Crystal & System & Functional & Remark & O 1s core-level shift relative to the same atom in the defect-free structure [eV] \\
\hline
Si3N4 capped with SiO2 & O atom (bonded to 3 Si at 1.78 to 1.92 Å; 4.4 Å from the defect's centre; 1.7 Å into the amorphous SiO2 from the interface) at an O vacancy (charge +2; 5.2 Å into the amorphous SiO2 from the interface) in a stack & r2SCAN ΔSCF on HSE06 geometries & atoms' shifts narrowly missed their lab check; one small model of the interface; not converged with the cell's size & 2.87 \\